Calculated properties

Calculations on the gas-phase addition of N2H4 onto W((CH3)3CN)2(N(CH3)2)2, yielding the adduct W((CH3)3CNH)((CH3)3CN)(N(CH3)2)2(NH2NH) with PBE0-D3(BJ)//ωB97X-D3(BJ) (remark: not checked against measurements) yield a reaction enthalpy ΔHr (298 K) of -8.8 kJ mol⁻¹.

With PBE0-D3(BJ)//ωB97X-D3(BJ), we obtain for the gas-phase insertion ReCl5 + SiCl2 → Re(SiCl3)Cl4 (remark: the same calculation in ωB97M-V missed its lab check on transition metals' reaction enthalpies; strong spin-orbit coupling is left out; an atom bridges the metal and another atom in the product) a reaction enthalpy ΔHr (298 K) of -195.3 kJ mol⁻¹.

Calculations on the gas-phase insertion RhH(CO)4 + SiF2 → Rh(SiHF2)(CO)4 with ωB97M-V//ωB97X-D3(BJ) (remark: this method missed its lab check on transition metals' reaction enthalpies) yield a reaction enthalpy ΔHr (298 K) of -173.4 kJ mol⁻¹, a Gibbs free energy of reaction at 100 °C and 1 bar of -110.1 kJ mol⁻¹, a Gibbs free energy of reaction at 200 °C and 1 bar of -92.4 kJ mol⁻¹, a Gibbs free energy of reaction at 300 °C and 1 bar of -74.7 kJ mol⁻¹ and a Gibbs free energy of reaction at 400 °C and 1 bar of -57.1 kJ mol⁻¹.

Calculations on the gas-phase abstraction Co(EtCp)2 + CH3 → Co(cyclo[C(CH2CH2)CHCHCHCH])(EtCp) + CH4 with r2SCAN-D4//ωB97X-D3(BJ) (remark: the same calculation in ωB97M-V missed its lab check on transition metals' reaction enthalpies; a species has a lower, rearranged form) yield a reaction enthalpy ΔHr (298 K) of -19.4 kJ mol⁻¹.

With ωB97M-V//ωB97X-D3(BJ), we obtain for the gas-phase abstraction Sc(Me-amd)Cp2 + CH3 → Sc(CH3NC(CH3)NCH2)Cp2 + CH4 (Me-amd: N,N'-dimethylacetamidinate) (remark: this method missed its lab check on transition metals' reaction enthalpies) a reaction enthalpy ΔHr (298 K) of -81.9 kJ mol⁻¹, a Gibbs free energy of reaction at 100 °C and 1 bar of -76.0 kJ mol⁻¹, a Gibbs free energy of reaction at 200 °C and 1 bar of -74.8 kJ mol⁻¹, a Gibbs free energy of reaction at 300 °C and 1 bar of -73.6 kJ mol⁻¹ and a Gibbs free energy of reaction at 400 °C and 1 bar of -72.5 kJ mol⁻¹.

With r2SCAN-D4//ωB97X-D3(BJ), we obtain for the gas-phase reaction Hf(MeCp)2(CH3)2 + Si(OH)(CH3)(OSiH3)2 → Hf(OSi(CH3)(OSiH3)2)(MeCp)(CH3)2 + MeCpH (second reactant: a molecular model of a silanol beside a methyl; surface modeled: a low-k organosilicate; MeCpH: 1-methylcyclopentadiene) (remark: not checked against measurements) a reaction enthalpy ΔHr (298 K) of -24.4 kJ mol⁻¹.

With PW6B95-D3(BJ)//ωB97X-D3(BJ), we obtain for the metathesis reaction NbF5 + In(CH3)3 → Nb(CH3)F4 + In(CH3)2F in the gas phase (remark: not checked against measurements) a reaction enthalpy ΔHr (298 K) of 33.9 kJ mol⁻¹.

With ωB97M-V//ωB97X-D3(BJ), we obtain for the gas-phase protolysis Si(CH3)3(N(CH3)2) + CH3SH → Si(CH3)3(SCH3) + HN(CH3)2 a reaction enthalpy ΔHr (298 K) of -4.3 kJ mol⁻¹, a Gibbs free energy of reaction at 100 °C and 1 bar of -6.1 kJ mol⁻¹, a Gibbs free energy of reaction at 200 °C and 1 bar of -6.5 kJ mol⁻¹, a Gibbs free energy of reaction at 300 °C and 1 bar of -6.9 kJ mol⁻¹ and a Gibbs free energy of reaction at 400 °C and 1 bar of -7.2 kJ mol⁻¹.

With CCSD(T)//ωB97X-D3(BJ), we obtain for the gas-phase abstraction Cu(Me-amd) + O → Cu(CH3NC(CH2)NCH3) + OH (Me-amd: N,N'-dimethylacetamidinate) (remark: the same calculation in ωB97M-V missed its lab check on transition metals' reaction enthalpies) a reaction enthalpy ΔHr (298 K) of -22.0 kJ mol⁻¹.

With PBE0-D3(BJ)//ωB97X-D3(BJ), we obtain for the gas-phase insertion ZrF4 + SiF2 → Zr(SiF3)F3 (remark: the same calculation in ωB97M-V missed its lab check on transition metals' reaction enthalpies; a species has a lower isomer) a reaction enthalpy ΔHr (298 K) of -63.8 kJ mol⁻¹.

Calculations on the reaction of Si(OCH3)4 with N2H4 to form Si(NHNH2)(OCH3)3 and CH3OH in the gas phase with PW6B95-D3(BJ)//ωB97X-D3(BJ) yield a reaction enthalpy ΔHr (298 K) of 49.7 kJ mol⁻¹.

Calculations on the gas-phase oxidative addition Rh(MeCp) + SiH4 → RhH(MeCp)(SiH3) with ωB97M-V//ωB97X-D3(BJ) (remark: this method missed its lab check on transition metals' reaction enthalpies; a species has a lower isomer) yield a reaction enthalpy ΔHr (298 K) of -160.7 kJ mol⁻¹, a Gibbs free energy of reaction at 100 °C and 1 bar of -103.0 kJ mol⁻¹, a Gibbs free energy of reaction at 200 °C and 1 bar of -87.2 kJ mol⁻¹, a Gibbs free energy of reaction at 300 °C and 1 bar of -71.6 kJ mol⁻¹ and a Gibbs free energy of reaction at 400 °C and 1 bar of -56.1 kJ mol⁻¹.